Simulation summary

1. Pd7GaAs2 (space group I4/mmm): r2SCAN+SOC density of states within about 0.2 eV of the Fermi level 0.359 states/eV per atom
2. L12-ordered Pt₃Co, Ga incorporated on the Pt sublattice, Ga doping level: 4.17%: DFT-PBEsol lattice constant a 3.827 Å, mean distance from the doped site to its 12 nearest neighbours 2.694 Å, change in volume per atom -0.313 %
3. NiScF₅ (space group C2/c, No. 15), neutral F self-interstitial, vs. pure elements, 28 atoms/cell: DFT-PBEsol (remark: not the ground state) formation energy -1.00 eV
4. Ru₃W (space group I4/mmm, No. 139): optB88-vdW density of states within about 0.2 eV of the Fermi level 0.843 states/eV per atom
5. YVO4 (space group Cmcm), Ca substituting for Y, 25% Ca: DFT-r2SCAN lattice constant a 5.749 Å, lattice constant b 8.701 Å, lattice constant c 7.242 Å, mean distance from the doped site to its 6 nearest neighbours 2.360 Å, change in volume per atom 1.232 %
6. V₂S₃ (space group R3̄c, No. 167), (101̄1) facet, 9.3 Å slab: PBEsol+DMFT theoretical band gap 0.00 eV
7. CuInS2 (space group Pna21), (010) surface, 3.9 Å film: DFT-HSE06 surface energy 0.39 J/m²
8. MgNi5P2 (space group Immm): SevenNet-0 (machine-learned potential) shear modulus (Hill average) 42.04 GPa, Young's modulus (Hill average) 115.8 GPa, Poisson's ratio (Hill average) 0.377, longitudinal speed of sound in a polycrystal 5.776 km/s, transverse speed of sound in a polycrystal 2.565 km/s, elastic Debye temperature 373.0 K
9. Ni₆Fe (space group R3̄, No. 148), (112̄0) facet, 9.8 Å slab: DFT-PBEsol work function 4.74 eV
10. TiSnAg₂S₄ (space group Pmn2₁, No. 31), (010) facet, 13.1 Å slab: HISS theoretical smallest direct gap 2.161 eV
11. Ni₂Co₂Ta₇Zr (space group Cmm2, No. 35): DFT-r2SCAN formation energy -0.20 eV per atom
12. Sn2Si3 (space group I-4m2), Bi substituting for Sn (site 2 of 3), 1 in 12: DFT (LDA) (remark: doubtful: it includes the strain energy of another functional's geometry) substitution energy 1.02 eV
13. CuF3 (space group P6322), neutral Cu vacancy, 24-atom cell: MVS (remark: doubtful) largest spin moment on one atom 0.064 μB
14. WTiC2 (space group P31m), Ta substituting for Ti (3-fold site), 1 in 9: DFT-HSE06 substitution energy -0.05 eV
15. CrMoV₂ (space group P4/mmm, No. 123), neutral Cr vacancy, 32 atoms per supercell: DFT-r2SCAN density of states within about 0.4 eV of the Fermi level 0.937 states/eV per atom
16. Ti2IrAl3 (space group P63/mmc), Ag substituting for Ir, 1 in 6: DFT-PBEsol density of states within about 0.4 eV of the Fermi level 0.941 states/eV per atom, spin polarisation near the Fermi level -0.77 %, largest spin moment on one atom 0.298 μB